{"compound": "Sb₂Te₃", "system": "2D form, biaxial in-plane strain ε = -3%", "method": "LDA", "total energy per atom referenced to zero strain [meV atom⁻¹]": 15.91, "mean in-plane stress (σxx + σyy)/2 (negative in compression) [N/m]": -2.913}
{"compound": "TiSi2O6", "space_group": "C222", "system": "+2% biaxial strain in the (001) plane", "method": "rigid-ion Morse (force field)", "total energy per atom referenced to zero strain [meV atom⁻¹]": 4.473, "direction-averaged in-plane stress σip (positive for tension) [GPa]": 2.297}
{"compound": "ordered Mg₀.₅Zn₀.₅H₂O₂", "space_group": "P2/m", "system": "-2.4% equibiaxial strain in (100)", "method": "PBE+D3(BJ)", "total energy per atom referenced to zero strain [meV atom⁻¹]": 6.873, "direction-averaged in-plane stress σip (positive for tension) [GPa]": -5.338}
{"compound": "Sr2AlTaO6", "space_group": "C2/m", "system": "+3% uniaxial strain along [010]", "method": "PBE", "total energy per atom referenced to zero strain [meV atom⁻¹]": 9.182, "applied uniaxial stress (σ > 0 for tension) [GPa]": 7.905}
{"compound": "ordered Ge₀.₅Si₀.₅O₂", "space_group": "Cmmm", "system": "+2% equibiaxial strain in (100)", "method": "RPBE", "total energy per atom referenced to zero strain [meV atom⁻¹]": 13.06, "direction-averaged in-plane stress σip (positive for tension) [GPa]": 11.06}
{"compound": "GeZrO₄", "space_group": "Cmmm", "system": "uniaxial strain ε = +2% along [010]", "method": "PBEsol", "total energy per atom referenced to zero strain [meV atom⁻¹]": 5.729, "applied uniaxial stress (σ > 0 for tension) [GPa]": 8.493}
{"compound": "ordered CdW₀.₅Mo₀.₅O₄", "space_group": "P2", "system": "uniaxial strain ε = +2.4% along [001]", "method": "MACE-MPA-0 (machine-learned potential)", "total energy per atom referenced to zero strain [meV atom⁻¹]": 3.004, "applied uniaxial stress (σ > 0 for tension) [GPa]": 3.096}
{"compound": "ordered Sn₀.₅Ge₀.₅Se₀.₅Te₀.₅", "space_group": "R3m", "system": "+2.25% [0001]/[11̄00] shear strain", "method": "PET-OMat-S (machine-learned potential)", "total energy per atom referenced to zero strain [meV atom⁻¹]": 0.967, "shear stress τ [GPa]": 0.482}
{"compound": "ordered Ga₀.₅Al₀.₅P₀.₇₅As₀.₂₅", "space_group": "Amm2", "system": "under uniaxial strain of +2.4% in the [010] direction, other dimensions fixed", "method": "PBE", "total energy per atom referenced to zero strain [meV atom⁻¹]": 5.291, "applied uniaxial stress (σ > 0 for tension) [GPa]": 3.321}
{"compound": "B1 PbSe", "system": "uniaxial strain ε = +1% along [110]", "method": "GFN1-xTB (tight binding)", "total energy per atom referenced to zero strain [meV atom⁻¹]": 0.529, "applied uniaxial stress (σ > 0 for tension) [GPa]": 0.691}
{"compound": "Ni₁₂Y₂As₇", "space_group": "P6̄", "system": "+2% biaxial (0001) strain at constant perpendicular cell length", "method": "PET-OMat-S (machine-learned potential)", "total energy per atom referenced to zero strain [meV atom⁻¹]": 10.90, "direction-averaged in-plane stress σip (positive for tension) [GPa]": 6.015}
{"compound": "ordered Hf₀.₅Zr₀.₅O₂", "system": "2D form, uniaxially strained in-plane by +2%, normal to a shortest lattice vector, remaining dimensions unchanged", "method": "PBEsol", "total energy per atom referenced to zero strain [meV atom⁻¹]": 5.852, "uniaxial membrane stress (negative in compression) [N/m]": 3.247}